Simulation summary

When MgHfZrPd(110) [No. 99] (6.9 Å thick film) is calculated with rev-vdW-DF2, the near-Fermi-level density of states (DOS, window half-width ≈ 0.2 eV) is 1.000 states/eV per atom.
When Nb substituting for Si in akimotoite (MgSiO3) [R-3] (1 in 8) is calculated with HSE06, the theoretical max. energy gap near E$_F$ is 3.730 eV, the theoretical occupied-unoccupied gap is 2.333 eV, the total magnetization of the cell is 1 μ_B and the max. atomic spin moment m$_s$ is 0.757 μ_B. As measured, undoped MgSiO3 (enstatite, Pbca) has a band gap of 8.8 eV (300 K, normal-incidence specular reflectance).
When SrLa$_2$SnO$_6$ [No. 146] is calculated with HSE06, the theoretical energy gap is 5.31 eV.
We ran PBEsol on Ba$_2$SrAu$_6$(10$\bar{1}$0) [No. 191] (14.3 Å thick film) and found that its electron work function is 3.28 eV.
When In$_3$Ga$_2$PAs$_4$(010) [No. 8] (8.3 Å thick film) is calculated with HSE06, the mean nearest-neighbour (NN) spacing is 2.468 angstrom, the z$_{max}$ − z$_{min}$ of the slab's atomic positions is 6.959 angstrom and the minimum nearest-neighbour distance is 2.331 angstrom.
When a neutral Ba vacancy in Ba2Au4Ga3Sn [P-4m2] (30-atom cell, from the pure elements) is calculated with MACE-MPA-0 (machine-learned potential), the E$_{form}$ is 2.96 eV.
We ran r²SCAN+SOC on RhPt$_3$(11$\bar{2}$0) [No. 166] (4.1 Å thick film) (remark: doubtful: it includes the strain energy of another functional's geometry) and found that its E$_{surf}$ is 2.22 J/m^2.
When VSn$_2$(0001) [No. 181] (12.1 Å thick film) is calculated with PBEsol+DMFT, the largest long-lived d-shell local moment in the paramagnetic state is 2.912 μ_B and the largest instantaneous d-shell moment m$_{inst}$ is 3.253 μ_B.
When Sc$_3$Ga(311) [No. 221] (7.8 Å thick film) is calculated with r2SCAN, the E$_{surf}$ is 1.37 J/m^2.
We ran PBEsol on a neutral missing Mg atom (v$_\text{Mg}$) in MgYPd$_2$ [No. 123] (32-atom supercell, referenced to the pure elements) and found that its E$_{form}$ is 2.11 eV.
We ran PBEsol on NaB$_6$C [No. 38] and found that its ρ$_{calc}$ is 2.595 g/cm^3, its mean nearest-neighbour (NN) spacing is 1.752 angstrom, its unit-cell edge length a is 4.743 angstrom, its b is 9.471 angstrom, its cell parameter along the c axis is 5.690 angstrom and its average nearest-neighbor distance around Na (CN = 12) is 2.473 angstrom.
We ran PBEsol on a substitutional Fe dopant (Fe$_\text{Ag}$) (site 1 of 2) in 4H hexagonal Ag (1 out of 36) (remark: doubtful) and found that its total magnetization of the cell is 2.432 μ_B.
We ran HSE06 on a (001) film of NiCu (about 12 Å thick) and found that its magnetic moment per atom is 0.42 μB/atom.
We ran LDA on Ag$_6$SbAsO$_8$ [No. 195] (remark: doubtful: it includes the strain energy of another functional's geometry) and found that its E$_{mix}$ (ref. Ag$_3$AsO$_4$ and Ag$_3$SbO$_4$, both P$\bar{4}$3n) is 4.695 meV per atom.
When Se substituting for O (site 2 of 3) in Bi2Ge2O7 [C2/m] (1 in 21) is calculated with MS1, the theoretical max. energy gap near E$_F$ is 2.166 eV and the theoretical occupied-unoccupied gap is 2.166 eV.
When As substituting for Si (site 2 of 2) in CaSi3 [I4/mmm] (1 in 48) is calculated with HSE12, the near-Fermi-level density of states (DOS, window half-width ≈ 0.4 eV) is 0.240 states/eV per atom.
When InAl$_4$P$_3$Sb$_2$(11$\bar{2}$0) [No. 160] (8.2 Å thick film) is calculated with PET-OMAD-S (machine-learned potential), the E$_{surf}$ is 0.64 J/m^2.
When an Al atom occupying a Zn lattice site (Al$_\text{Zn}$) (site 4 of 7) in MgZn$_7$S$_5$Te$_3$ [No. 8] (1 out of 14) is calculated with PET-MAD-S 1.6 (machine-learned potential), the ΔE$_{sub}$ is 0.19 eV.
When a two-dimensional structure of Zr$_2$Se$_3$Te [No. 8] (1 monolayer) is calculated with LDA (remark: doubtful), the electron work function is 5.29 eV.
We ran r²SCAN+rVV10 on a Ga atom occupying a Cd lattice site (Ga$_\text{Cd}$) (next to 1 Se and 5 Te) in Cd$_2$SeTe [No. 129] (doped with 25% gallium) and found that its near-Fermi-level density of states (DOS, window half-width ≈ 0.4 eV) is 0.143 states/eV per atom.
When the (010) surface of Ca2PF [Pmmn] (10.6 Å film) is calculated with PBEsol, the IP is 2.26 eV.
We ran PBEsol+SOC on TaMnNi$_3$Rh$_3$ [No. 38] (remark: doubtful: it includes the strain energy of another functional's geometry) and found that its E$_{mix}$ (ref. TaMnRh$_6$ and TaMnNi$_6$, both P4/mmm) is 9.667 meV per atom.
When Ga2S3 [Cm] is calculated with SevenNet-l3i5+D3(BJ) (machine-learned potential), the enthalpy of formation is -0.75 eV/atom. Experimentally, Ga2S3 (Cc) has a formation enthalpy of -122.8 kcal/mol (298 K).
When Mg$_5$Pt$_6$Ni [No. 71] is calculated with PBEsol, the near-Fermi-level density of states (DOS, window half-width ≈ 0.4 eV) is 0.498 states/eV per atom.